{"compound": "AgGa15O16F16", "space_group": "P2", "method": "HSE06", "theoretical Eg^dir [eV]": 3.19}